Calculated properties

At the rev-vdW-DF2 level, the reaction SiH3CH3* → CH3* + SiH3* on Si-terminated IrSi(011) (axes b < a < c) precovered with 5.1 F per nm² (1.57 nm² cell) (remark: not checked against measurements; it may split as it lands) shows a ΔE_r (each adsorbed species calculated separately) of -0.70 eV. According to r2SCAN+rVV10 on rev-vdW-DF2 geometries, an ordered monolayer of the alcohol C10H5F17O (R-OH → RO* + H*, R = 1H,1H,2H,2H-perfluorodecyl, H* on a surface anion) on ZrO2(001) (monoclinic, clean surface) (remark: this kind of calculation missed its lab check; at one density or more, the reference surface relaxed to a lower form) has a packing density with the lowest energy per molecule among 1.86, 2.48 and 3.73 of 1.86 molecules/nm². According to r2SCAN+rVV10//rev-vdW-DF2, the reaction Zr(MeCp)2* → Zr(cyclo[C(CH3)CHCCHCH])(MeCp)* + H* on Al-terminated D023-ZrAl3(110) (remark: this method puts whole depositions too far uphill; an adsorbate's ring lies on the surface, and has nearly left its metal) has a ΔE_r (each adsorbed species calculated separately) of -0.36 eV. According to HISS, interstitial oxygen near the Si2N2O/Si(001) heterointerface (0.3 Å into Si from interface 2, 2 Si bonds at q = 0, 2 Si bonds at q = -2) (remark: one site in one model; one charge is only metastable; the defect moves or rebonds away from this site; the same calculation in HSE06 missed its lab check) has an ε(0/-2) − E_VBM, Si of 1.83 eV. At the RPBE//rev-vdW-DF2 level, AlFI2 adsorbate on NiAl(100), Al-terminated (remark: the same calculation in rev-vdW-DF2 missed its lab check on binding energies) shows a Gibbs free energy change on adsorption (harmonic) at 200 °C and 10 Pa of -0.71 eV, a Gibbs free energy change on adsorption (harmonic) at 300 °C and 10 Pa of -0.45 eV and a Gibbs free energy change on adsorption (harmonic) at 400 °C and 10 Pa of -0.19 eV. According to hybrid DFT (HSE06), an Au substitutional on Ga (Au_Ga) in monoclinic Ga2O3 (6-fold O-coordinated Ga site, mean distance 2.00 Å, total magnetic moment 1 μB for q = -1 and 0 μB for q = -2) (remark: it has rearranged away from the named sites; a lower electronic state was found; one vibration describes it poorly; the host also self-traps holes; such values missed their lab check) has a spectral width of the emission at T = 0 K (h⁺ capture, initial q = -2) of 0.39 eV. At the RPBE//rev-vdW-DF2 level, adsorbed HI on Rh(111) with preadsorbed CO at 9.9 per nm² (supercell area of 1.01 nm²) (remark: the same calculation in rev-vdW-DF2 missed its lab check on clean surfaces; the layer rearranges into a higher form than its reference, and a lower one may exist) shows a ΔE_ads (negative for stable adsorption) of 0.80 eV. According to PBEsol on HSE06 geometries, a P-on-Ga antisite defect (P_Ga) in GaP (defect charge +1, electron spin 1/2, point symmetry close to C_3v) has a combined contribution of all gallium atoms to the net spin magnetisation of 0.17 electrons and a combined contribution of all phosphorus atoms to the net spin magnetisation of 0.83 electrons.